## Zn4SeS3 (space group P-43m), As substitutional on Zn, atomically ordered alloy
r2SCAN results
Bader charge of the As atom (defect charge +2): 0.88 e
Bader charge of the As atom (defect charge +1): 0.83 e
Bader charge of the As atom (defect charge 0): 0.58 e
Bader charge of the As atom (defect charge -1): 0.30 e

## bare diamond(001)-2×1, neutral As atom on C's site, 1.01 nm² slab cell
r²SCAN+rVV10 results
remark: a carrier lies partly on the slab's underside; includes a rearrangement of the surface; the reference's carrier lies at the surface, so it depends on that one's depth
Bader charge of the As atom (in the top atomic layer): 0.90 e